First-principles data

[HSE06 on r²SCAN geometries] excess Co atom in non-crystalline La₂Hf₂O₇, q = +2 e, averaged over the simulation cells (remark: not checked against measurements; a learned potential made the glass): barrier to migrate 10 Å from its lowest site = 2.13 eV
[RPBE on rescaled r²SCAN geometries] hexagonal Ti₃SiC₂ (P6₃/mmc), V_Ti–O complex, lowest in energy of the symmetry-distinct Ti sites (remark: not checked against measurements; the lowest interstitial has a host atom off its site, which may take a high barrier to reach; the lone vacancy reconstructs, with one Si atom moved from its own site to a site of Ti): log10 of the vacancies per host atom needed to trap half of the O (100 °C) = -18.0, log10 of the vacancies per host atom needed to trap half of the O (400 °C) = -9.9, log10 of the vacancies per host atom needed to trap half of the O (800 °C) = -6.2
[ωB97M-V/C-PCM//B3LYP-D4 with no outer waters] aqueous half-reaction [WO₂F₄]²⁻ + H⁺ + e⁻ ⇌ [WOF₄(OH)]²⁻ (remark: the same calculation in ωB97M-V/SMD missed its lab check): standard reduction potential vs SHE = -0.41 V
[HISS] rutile TiO2 (P42/mnm), Ru on Ti's site, net spin 1 μB at charge -1 and 0 μB at charge -2 (remark: depends on the cell's size): mass-weighted displacement ΔQ between the charge states (-1/-2) = 1.04 amu^½ Å, largest displacement of an atom between the charge states (-1/-2) = 0.06 Å